Task: estimate the r2SCAN with HSE06 band edges result for Al on Mg's site in post-perovskite MgGeO3 (Cmcm) (in the growth that favours it most).
Answer: formation energy with Fermi level in mid gap 0.35 eV

Task: estimate the r2SCAN with HSE06 band edges result for C on the P site in hexagonal calcium monophosphide (P-62m, #189) (site 2e at 0 0 0.3, in the growth that favours it most).
Answer: formation energy with Fermi level in mid gap 2.90 eV